{"formula": "slab of W(110) with preadsorbed O (0.50 ML, 2×1 pattern, threefold hollow positions) and 7.1 F atoms subsequently adsorbed per nm²", "case": "reaction HF(g) → F(surface) + 1/2 H2(g), 1.13 nm² surface cell", "xc": "RPBE//r2SCAN+rVV10", "remark": "r2SCAN+rVV10 missed its lab check; a rebuilt layer, which a real surface needn't reach", "avg. reaction energy, zero to current coverage [eV]": -0.50}
{"formula": "HfO2", "sg": "Pca21", "case": "F on O's site next to F on O's site, charge -1, spin 1/2, on the O site with 3 Hf at a mean 2.10 Å and the O site with 4 Hf at a mean 2.18 Å, about C1 symmetry, nucleus: F with 3 Hf at 2.19 to 2.35 Å, 1 F at 2.24 Å and 3 O at 2.40 to 2.47 Å, part of the defect, 5.13 Å from the atom with the most spin", "xc": "HSE06 hybrid DFT", "remark": "this charge is never the stable one; the electron may be partly the host's own", "integrated spin magnetization in the atom's Voronoi volume [electrons]": 0.001}
{"formula": "amorphous In-Ga-Zn oxide (In:Ga:Zn = 3:1:1)", "case": "H atom (of a hydroxyl; nearest O at 1.013 and 1.58 Å; its O has Zn at 2.01 Å (which has 4 O), In at 2.12 Å (4 O), Zn at 2.18 Å (5 O)) at interstitial H (charge -1; as a hydroxyl; nearest metals In at 2.3 Å, Zn at 2.3 Å, Zn at 2.6 Å, In at 2.7 Å and In at 2.8 Å)", "xc": "LAK on r2SCAN geometries", "remark": "such values missed their lab check, which had only other elements; a learned potential made the glass; it may ionize in a larger cell; metals trap two of the electrons, and in HSE06 such forms are almost never as stable as charge +1", "²H quadrupolar coupling constant (C_Q) [MHz]": 0.161, "quadrupolar asymmetry": 0.09}
{"formula": "cubic zinc-blende ZnS with 16.7% of the cations substituted by Cd", "case": "no applied stress, one SQS realization with cell contents Zn40Cd8S48", "xc": "r2SCAN meta-GGA", "remark": "not checked against measurements", "energy relative to the wurtzite-type (B4) structure [meV per formula unit]": -3.9}